DFT results

crystal  symmetry  case  method  remark  shortest Si–As separation, defect charge +4 [angstrom]
CuAu-ordered Ga0.5Al0.5As  P-4m2  Si in an interstitial position, chemically ordered alloy  DFT-r2SCAN  the guest may have taken a host atom's site  2.37